Computed values

Q: What does r2SCAN+rVV10 give for the reaction Si-N + HBr → Si-Br + H-N of one molecule with one Si-N bond in hydrogenated amorphous silicon carbon nitride (SiCN:H) with 39 at.% H (model composition Si₃₆N₂₂C₂₈H₅₄) (at one 1.79 Å bond picked for a low product, with the attacked Si bonded to 4 N, and the leaving N to 3 Si at angles of 112° and 127° to the bond, before the molecule comes) (remark: the glass is a bond-switching model)?
A: The atoms-in-molecules (AIM) charge on the Si undergoing attack is 3.08 e and the Bader charge of the leaving nitrogen is -2.32 e.